DFT results

[r²SCAN] yttrium aluminum garnet (Al₅Y₃O₁₂), calculated at 600 K: cubic anharmonicity of the forces at classical thermal amplitudes as a percentage of the harmonic term = 18, percent of heat-carrying phonon scattering due to four-phonon processes = 5, Wigner coherence term as a percentage of total κ_L = 27
[r²SCAN] Cr₂Se₃ in P-31c, trigonal, calculated at 600 K: cubic anharmonicity of the forces at classical thermal amplitudes as a percentage of the harmonic term = 25, percent of heat-carrying phonon scattering due to four-phonon processes = 7
[r²SCAN] Cu₄SiP₈ in I4₁/a, tetragonal, calculated at 300 K: cubic anharmonicity of the forces at classical thermal amplitudes as a percentage of the harmonic term = 18, percent of heat-carrying phonon scattering due to four-phonon processes = 19, Wigner coherence term as a percentage of total κ_L = 23
[r2SCAN+rVV10] Eu3As2S8 in R-3c, at 300 K: cubic anharmonicity of the forces at classical thermal amplitudes as a percentage of the harmonic term = 21, percent of heat-carrying phonon scattering due to four-phonon processes = 20, Wigner coherence term as a percentage of total κ_L = 44
[r²SCAN] InScO₃ in R-3, rhombohedral, calculated at 300 K: cubic anharmonicity of the forces at classical thermal amplitudes as a percentage of the harmonic term = 16, percent of heat-carrying phonon scattering due to four-phonon processes = 3, Wigner coherence term as a percentage of total κ_L = 3
[r²SCAN] SnBe₂SiP₄ in I-4, tetragonal, calculated at 600 K: cubic anharmonicity of the forces at classical thermal amplitudes as a percentage of the harmonic term = 21, percent of heat-carrying phonon scattering due to four-phonon processes = 10, Wigner coherence term as a percentage of total κ_L = 1
[r²SCAN] Sr₆CdSnB₆O₁₈ in R-3, rhombohedral, calculated at 600 K: cubic anharmonicity of the forces at classical thermal amplitudes as a percentage of the harmonic term = 19, percent of heat-carrying phonon scattering due to four-phonon processes = 16, Wigner coherence term as a percentage of total κ_L = 46
[r²SCAN] Cr₂N in P-31m, trigonal, calculated at 300 K: cubic anharmonicity of the forces at classical thermal amplitudes as a percentage of the harmonic term = 18, percent of heat-carrying phonon scattering due to four-phonon processes = 16, Wigner coherence term as a percentage of total κ_L = 1
[r2SCAN+U] SnCrO₄ in C2/m, monoclinic, calculated at 600 K: cubic anharmonicity of the forces at classical thermal amplitudes as a percentage of the harmonic term = 19, percent of heat-carrying phonon scattering due to four-phonon processes = 7, Wigner coherence term as a percentage of total κ_L = 3
[r²SCAN] GaSbO₄ in P2₁/c, monoclinic, calculated at 600 K: cubic anharmonicity of the forces at classical thermal amplitudes as a percentage of the harmonic term = 17, percent of heat-carrying phonon scattering due to four-phonon processes = 9, Wigner coherence term as a percentage of total κ_L = 7
[r²SCAN] Ga₂Co₂₁B₆ in Fm-3m, cubic, calculated at 300 K: cubic anharmonicity of the forces at classical thermal amplitudes as a percentage of the harmonic term = 18, percent of heat-carrying phonon scattering due to four-phonon processes = 9, Wigner coherence term as a percentage of total κ_L = 10
[r²SCAN] Ta₆Cs₈O₁₉ in I4/m, tetragonal, calculated at 300 K: cubic anharmonicity of the forces at classical thermal amplitudes as a percentage of the harmonic term = 16, percent of heat-carrying phonon scattering due to four-phonon processes = 15, Wigner coherence term as a percentage of total κ_L = 30
[r2SCAN+U] TiFe₂O₅ in Cmcm, orthorhombic, calculated at 300 K: cubic anharmonicity of the forces at classical thermal amplitudes as a percentage of the harmonic term = 15, percent of heat-carrying phonon scattering due to four-phonon processes = 8, Wigner coherence term as a percentage of total κ_L = 8
[r2SCAN+rVV10] Sr₂NI in R-3m, rhombohedral, calculated at 300 K: cubic anharmonicity of the forces at classical thermal amplitudes as a percentage of the harmonic term = 17, percent of heat-carrying phonon scattering due to four-phonon processes = 8, Wigner coherence term as a percentage of total κ_L = 4
[r2SCAN+U] MgCr2O4 in Cmcm, at 600 K: cubic anharmonicity of the forces at classical thermal amplitudes as a percentage of the harmonic term = 19, percent of heat-carrying phonon scattering due to four-phonon processes = 20, Wigner coherence term as a percentage of total κ_L = 14
[r²SCAN] Cr₂AlMnSe₆ in R3, rhombohedral, calculated at 600 K: cubic anharmonicity of the forces at classical thermal amplitudes as a percentage of the harmonic term = 27, percent of heat-carrying phonon scattering due to four-phonon processes = 8, Wigner coherence term as a percentage of total κ_L = 12